| Crystal | Space group | Case | Theory | Result |
|---|---|---|---|---|
| wurtzite GaN | P63mc | Ge on Ga's site next to a vacancy of Ga, charge 0, spin 1, about C1 symmetry, nucleus: Ga with 4 N at 1.92 to 1.97 Å, 4.76 Å from the atom with the most spin | PBEsol on HSE06 geometries | nuclear quadrupole coupling constant (NQCC) of gallium-69 -14.1 MHz; spin density integrated over the atom's Voronoi cell -0.001 electrons |
| beta-Ga2O3 | C2/m | Al on Ga's site next to a vacancy of Ga, charge -1, spin 1, on the Ga site with 4 O at a mean 1.84 Å and the Ga site with 4 O at a mean 1.84 Å, about C2h symmetry, nucleus: Ga with 6 O at 1.92 to 2.11 Å, 3.46 Å from the atom with the most spin, mean of 2 alike | PBEsol on HSE06 geometries | nuclear quadrupole coupling constant (NQCC) of gallium-69 12.7 MHz; spin density integrated over the atom's Voronoi cell -0.001 electrons |
| IGZO | #10 | N incorporated on the O sublattice adjacent to Al incorporated on the Ga sublattice (N_O–Al_Ga), Ga and Zn ordered in rows, charge +2, spin 1/2, on the O site with 2 Ga and 2 Zn at a mean 1.99 Å, about Cs symmetry, nucleus: Ga with 5 O at 1.87 to 2.17 Å, 4.23 Å from the atom with the most spin, mean of 2 alike | HSE | nuclear quadrupole coupling constant (NQCC) of gallium-69 -10.2 MHz; EFG asymmetry (V_xx − V_yy)/V_zz 0.74; spin density integrated over the atom's Voronoi cell 0.000 electrons |